First-principles data

With r2SCAN, we obtain for (11-21)/(11-21) symmetric tilt interface with common [1-100] axis between two grains of hcp Os a radius of the largest interstitial hole, to the nearest nucleus of 1.91 Å.
Calculations on non-ferroelectric orthorhombic HfO2 with Pbcn symmetry (in-plane lattice fixed to the polar phase's (111) plane at +2% biaxial strain, most stable orientation of this phase) with r2SCAN+rVV10 yield a volume per cation site of 35.77 Å³ and a mean in-plane stress (positive if tensile) of 0.6 GPa.
With r2SCAN+rVV10, we obtain for polar o-ZrO2 co-doped on the cation sublattice with Al (6.25%) and Ta (6.25%) ((001)-oriented film at -2% biaxial strain, single Zr28Al2Ta2O64 special quasirandom structure) (remark: not checked against measurements) a lattice constant a of 5.167 Å, a lattice constant b of 4.919 Å and a lattice constant c of 5.122 Å.
Calculations on a complex of a substitutional zinc impurity and a substitutional gallium impurity in Si (energetically preferred configuration in each charge state) with DD-r2SCAN yield a lowest principal value of the elastic dipole (positive if it expands the crystal) (charge -1, Fermi level at the valence band top) of -4.1 eV, a middle principal value of the elastic dipole (positive if it expands the crystal) (charge -1, Fermi level at the valence band top) of 8.5 eV and a highest principal value of the elastic dipole (positive if it expands the crystal) (charge -1, Fermi level at the valence band top) of 8.5 eV.
Calculations on a freestanding (100) film of cubic-phase CeO2 (fluorite, space group Fm-3m) with a thickness of 2 cation layers (bare surfaces) with r2SCAN+rVV10 (remark: not checked against measurements; it may have no barrier to the lower form; only metastable) yield a surface stress along the cell's 5.43 Å edge (positive if tensile) of 0.82 N/m, a surface stress perpendicular to the cell's 5.43 Å edge (positive if tensile) of 0.94 N/m and a magnitude of the shear surface stress along the cell's 5.43 Å edge of 0.09 N/m.
Calculations on one F atom replacing one O atom in amorphous In-Ga oxide (In:Ga atomic ratio 1:1) (O site, originally CN = 3 with r(O–Ga) = 1.84, 1.84 Å and r(O–In) = 2.18 Å, EC − EF = 0, w.r.t. ½F2 and ½O2) with r2SCAN (remark: a learned potential made the glass; not checked against measurements; one site in one model; in a larger cell the conduction band may take its electrons) yield a formation energy (charge -1) of 1.13 eV.
With HSE06 ΔSCF on r2SCAN+rVV10 geometries, we obtain for a surface In atom (bonded to 3 P, and to Cl of the adsorbate; 0.3 Å below the adsorbate-free surface's top heavy atom) beside the adsorbed product of the step MoO2Cl2 → MoO2Cl* + Cl* on bare InP(110) surface (adsorbate coverage of 0.68 per nm²) (remark: its lab check passed, but had no case like this; its calibration, in a metal, may not carry over; the product may have lower forms) a core-level In 3d5/2 binding energy (from the vacuum level of the adsorbate-free surface, calibrated to one measured line) of 449.37 eV.
Calculations on polar orthorhombic (Pca21) ZrO2 with Zn on 3.12% of the cation sites and compensating vacancies on 1.56% of the O sites (0 GPa, one Zr31ZnO63 quasirandom supercell, spatially uniform +P to −P switching, tetragonal pathway) with HSE06 on r2SCAN+rVV10 geometries (remark: not checked against measurements) yield a switching barrier of 28.5 meV per formula unit.